DFT results

1. cubic Mo (Im$\bar{3}$m, #229), (100) cleavage through a layer of substitutional Ru on Mo sites, 2.52 Ru per nm² or 1 per 4 primitive cells of the plane, neutral cell, cut between atomic planes 1.58 Å apart: RPBE on rescaled r²SCAN geometries (remark: not checked against measurements; may be of another magnetic state) change in the work of rigid separation from the pure host value, per ruthenium atom -1.18 eV, maximum traction under rigid separation (estimated at the r2SCAN peak-traction opening) 34.9 GPa, relative change in maximum cleavage stress with respect to the pristine crystal, estimated at the separation where the r²SCAN traction peaks -6.0 %